Computed values

r²SCAN on HSE06 geometries predicts that the point defect Mn_{Ge} in diamond-cubic Ge (at the measured lattice, charge -1, spin 2, about Cs symmetry, nucleus: Mn with 4 Ge at 2.46 to 2.50 Å, part of the defect and with the most spin) has a net unpaired spin inside the atomic Voronoi polyhedron of 4.253 electrons.

r²SCAN molecular dynamics predicts that the recoil ejection of H2O from the surface of GaN(0001) with 0.75 ML OH and 0.25 ML H2O on top Ga sites (2.574 eV center-of-mass recoil of H2O along the outward normal, with its O atom 0.52 Å below the highest atom and 1 O-Ga bond to the substrate, cell area 1.05 nm², T = 0 K, one trajectory) (remark: may be off, as the trajectory didn't conserve energy well) has a surface-normal KE of H2O at 10.3 fs of 1.88 eV, a surface-normal KE of H2O at 23.8 fs of 1.16 eV, a surface-normal KE of H2O at 38.8 fs of 0.86 eV, a surface-normal KE of H2O at 56.8 fs of 0.65 eV and a surface-normal KE of H2O at 76.3 fs of 0.52 eV.